Within PBEsol ΔSCF on r2SCAN+rVV10 geometries, an O atom (in CHO2; bonded to C, and to Y of the surface) of reacted HCOOH (split into CHO2 (on Y) and H (on O)) on Y2O3(111) (bixbyite, fluorinated, bridging F at 3.1 nm⁻²) (θ = 0.52 nm⁻²) (remark: its lab check passed, but had no case like this; other products may be lower) is found to have an O 1s core-level binding energy (CLBE, from the surface's pre-adsorption vacuum level, aligned to one measured peak) of 537.09 eV and an oxygen 1s core-electron binding energy shift (ΔCEBE) from the same level in the substrate of 2.87 eV.
The band of the antisymmetric Si-O stretch of OH bonded to Si (mixed with the bend of OH bonded to Si; one mode per cell) at the reacting site before the step O-H* + HfCl4 → O-HfCl3* + HCl on a-SiO2 with 4.1 surface OH sites per nm² (cell covering 1.5 square nanometres) was studied in DFT-PBEsol (remark: one small patch, and a learned potential made the glass), where its mean internuclear distance r of the bonds taking part in the stretch equals 1.619 Å.
Within HSE06 ΔSCF on r2SCAN geometries, a Zn atom (with a share of the trapped electrons; neighbours O at 1.94, 1.98 and 2.46 Å; nearest metal Ga at 2.42 Å; 1.51 Å from the defect) at an O vacancy with one H 2.8 Å away (charge -1; as H on metal; the missing O was bonded to 1 Ga and 2 Zn; the metals nearest to the vacant site are Zn at 1.5 Å, Ga at 1.6 Å, Zn at 1.9 Å, Zn at 3.2 Å and Zn at 3.5 Å) in amorphous Ga-Zn-O with Ga:Zn = 1:5 (remark: not checked against measurements; a learned potential made the glass; metals trap two of the electrons, and in HSE06 such forms are almost never as stable as charge +1; without the cell's charged background, about 0.2 eV higher per unit of positive charge) is found to have a ΔBE(Zn 2p) relative to the Zn mean in the defect-free film of 0.22 eV.
Within HSE06 ΔSCF on r2SCAN+rVV10 geometries, a C atom (bonded to 3 H and In; one of 3 alike) of intact adsorbed InMe3 on amorphous Si2N2O with 1.7 NH2, 3.4 OH and 3.4 NH per nm² (coverage 0.85 per nm²) (remark: its lab check passed, but had no case like this; one small patch, and a learned potential made the glass; the surface is metastable, as it has a lower form) is found to have a C 1s core-level binding energy (CLBE, from the surface's pre-adsorption vacuum level, aligned to one measured peak) of 288.18 eV.